Computed values

We ran LDA on r²SCAN+rVV10 geometries on a free-standing Hf0.5Zr0.5O2 slab (parent phase: antipolar orthorhombic Pbca, orientation: (011), cation layers: 3) (indexed with a = 10.0 Å, b = 5.2 Å, c = 5.1 Å, alternating Hf/Zr layers, no adsorbates) (remark: not checked against measurements; the film left that phase as it relaxed, and what it became depends on the search) and found that its magnitude of the vacuum potential step across the slab is 0.02 eV.